Computed values

crystal & symmetry & system & theory & result \\
\hline
In4GaAs3Sb2 & R3m & (11-20) slab, 6.6 Å film & MACE-MPA-0 (machine-learned potential) & surface energy 0.40 J/m2 \\
NbV5Mo2 & I4/mmm & Nb_V^{0} (next to 8 V), 32-atom cell & r2SCAN meta-GGA & mean outward shift of the defect site's first shell of neighbours 0.046 Å; largest shift of a host atom 0.046 Å \\
IrNi3B2 & - & (100) film, about 11 Å thick ({111} on the underlying cubic axes), with Rh for the outermost Ir & r2SCAN meta-GGA & density of states within about 0.2 eV of the Fermi level 0.488 states/eV per atom \\
Mg5YAg6 & P2/m & (001) surface, 21.3 Å film & DFT (PBEsol) & surface energy 0.96 J/m2 \\